DFT results

| Formula | Space group | Case | Functional | Remark | Formation energy [eV] |
|---|---|---|---|---|---|
| beta-mercury(II) sulfide | F-43m, #216 | neutral Hg$_{\mathrm{i}}$ center, Hg-rich case, periodic cell with 32 atoms | SevenNet-0 (machine-learned potential) | - | 0.9 |
| tetragonal lead(II) titanate | - | neutral Vac$_{\mathrm{O}}$ center (next to 1 Ti), 30-atom supercell, elemental reference states | MACE-MPA-0+D3(BJ) (machine-learned potential) | - | 5.2 |
| Ca$_{2}$Si$_{3}$C | R32, #155 | neutral Vac$_{\mathrm{C}}$ center, 24-atom supercell, elemental reference states | r2SCAN meta-GGA | doubtful: it includes the strain energy of another functional's geometry | -0.8 |
| HfZrBr8 | P2 | neutral Br vacancy (site 4 of 4), 30-atom cell, from the pure elements | MACE-MPA-0 (machine-learned potential) | doubtful: it includes the strain energy of another functional's geometry | 2.8 |
| Sn2S3Se | P3m1 | neutral S interstitial, 36-atom cell, from the pure elements | PET-MAD-S 1.6+D3(BJ) (machine-learned potential) | - | 1.2 |
| Ge$_{5}$Si$_{3}$ | P3m1, #156 | neutral Li$_{\mathrm{i}}$ center, Ge-rich case, periodic cell with 32 atoms | DFT (PBE) | - | 0.2 |
| zinc-blende SiGe | - | neutral Ge$_{\mathrm{Si}}$ center, Ge-rich case, periodic cell with 32 atoms | DFT-LDA | doubtful: it includes the strain energy of another functional's geometry | 0.0 |
| WTe2 | Pmn21 | neutral Te vacancy (site 1 of 4), 24-atom cell, Te-rich | PET-OMat-S (machine-learned potential) | doubtful: it includes the strain energy of another functional's geometry | 1.6 |
| boron monoarsenide | - | neutral As$_{\mathrm{B}}$ center in a sheet, B-rich case, periodic cell with 32 atoms | PET-OMat-S (machine-learned potential) | - | -0.6 |
| B2 ruthenium monoaluminide | - | neutral Vac$_{\mathrm{Al}}$ center, Ru-rich case, periodic cell with 32 atoms | DFT (PBEsol) | - | 3.3 |
| Ga$_{4}$RuLi | P4/mmm, #123 | neutral Vac$_{\mathrm{Li}}$ center, 24-atom supercell, elemental reference states | MACE-MPA-0 (machine-learned potential) | - | 0.9 |
| wurtzite InP | P63mc | neutral In vacancy, 36-atom cell, In-rich | BLYP | doubtful: it includes the strain energy of another functional's geometry | 3.4 |
| HfZrC2 | R-3m | neutral C vacancy, 28-atom cell, from the pure elements | MACE-MPA-0 (machine-learned potential) | - | 1.1 |
| Na2S | Pnma | neutral Na interstitial, 24-atom cell, S-rich | PBE+D3(BJ) | doubtful: it includes the strain energy of another functional's geometry | 3.7 |
| SnWS$_{2}$Se$_{2}$ | P3m1, #156 | neutral Vac$_{\mathrm{S}}$ center (next to 3 W), 24-atom supercell, elemental reference states | revPBE | doubtful: it includes the strain energy of another functional's geometry | 3.4 |
| Fe$_{2}$Li$_{2}$CS | P4mm, #99 | neutral O$_{\mathrm{i}}$ center, 24-atom supercell, elemental reference states | DFT (PBE) | doubtful: it includes the strain energy of another functional's geometry | 0.2 |
| AlIr | P3m1, #156 | neutral C$_{\mathrm{i}}$ center, in-plane strain: -3% biaxial, plane: (0001), cell size: 32 atoms, μ_Al at the Al-rich limit | r2SCAN meta-GGA | doubtful: it includes the strain energy of another functional's geometry | 1.6 |
| AlCu | R-3m | neutral Al vacancy, 32-atom cell, Al-rich | DFT (PBE) | - | 1.1 |
| Ti$_{2}$CN | P4/mmm, #123 | neutral N$_{\mathrm{C}}$ center, 32-atom supercell, elemental reference states | DFT (PBE) | - | -1.6 |
| InSc$_{2}$YN$_{4}$ | R3m, #160 | neutral Vac$_{\mathrm{Y}}$ center, 32-atom supercell, elemental reference states | optB88-vdW | doubtful: it includes the strain energy of another functional's geometry | 8.3 |
| GaIn$_{2}$PAs$_{2}$ | P-4m2, #115 | neutral O$_{\mathrm{i}}$ center, 24-atom supercell, elemental reference states | DFT-LDA | doubtful: it includes the strain energy of another functional's geometry | -2.1 |
| In$_{3}$GaN$_{4}$ | P-43m, #215 | neutral Vac$_{\mathrm{Ga}}$ center, 32-atom supercell, elemental reference states | DFT (PBE) | - | 7.0 |
| wurtzite CdSe | P63mc | neutral Se vacancy, 36-atom cell, Cd-rich | PET-OMat-S (machine-learned potential) | - | 1.4 |
| niobium disilicide | P3$_{2}$12, #153 | neutral Vac$_{\mathrm{Si}}$ center, Nb-rich case, periodic cell with 27 atoms | r2SCAN meta-GGA | - | 1.7 |
| AlIn$_{3}$As$_{4}$ | R3m, #160 | neutral As$_{\mathrm{i}}$ center, 32-atom supercell, elemental reference states | MACE-MPA-0 (machine-learned potential) | - | 1.8 |
| Pt$_{3}$S$_{2}$Se$_{4}$ | P3m1, #156 | neutral Vac$_{\mathrm{S}}$ center (site 2 of 2), 36-atom supercell, elemental reference states | PBE+D3(BJ) | - | 2.1 |
| InAl3O6 | R3 | neutral Li interstitial, 40-atom cell, from the pure elements | DFT (PBEsol) | - | 1.0 |
| Mo2STe3 | P3m1 | neutral S vacancy, 24-atom cell, from the pure elements | DFT-LDA | doubtful: it includes the strain energy of another functional's geometry | 4.0 |
| hafnium(IV) oxide | - | neutral Vac$_{\mathrm{Hf}}$ center in a sheet, Hf-rich case, periodic cell with 36 atoms | PET-OMat-S (machine-learned potential) | - | 15.8 |
| Al5PAs3Sb | R3m | neutral Sb-on-Al antisite (site 5 of 5), 70-atom cell, from the pure elements | DFT (PBEsol) | - | 2.4 |
| Sc$_{2}$Ge$_{2}$Te$_{5}$ | P-3m1, #164 | neutral H$_{\mathrm{i}}$ center, 36-atom supercell, elemental reference states | vdW-DF-cx | doubtful: it includes the strain energy of another functional's geometry | 1.9 |
| AlBN$_{2}$ | Cm, #8 | neutral Vac$_{\mathrm{B}}$ center (site 2 of 2), -0.5% biaxial epitaxial strain on (001) (ordered-phase indexing), 32-atom simulation cell, elemental phases as reference | RPBE | doubtful: it includes the strain energy of another functional's geometry | 7.6 |